A neutral missing Ti atom (VTi) in LiTiP<sub>2</sub>O<sub>7</sub> (lithium titanium pyrophosphate) [P2<sub>1</sub>] (44-site supercell) was studied in GGA-PBEsol, where its net spin magnetization integrated over the cell equals 0.000 μ_B and its largest local spin magnetic moment μ<sub>spin</sub> equals 0.000 μ_B. The (001) surface of Ag2TeO3 [P21/c] (10.8 Å film) was studied in MS1 (remark: doubtful: it includes the strain energy of another functional's geometry), where its surface energy per unit area equals 0.25 J/m².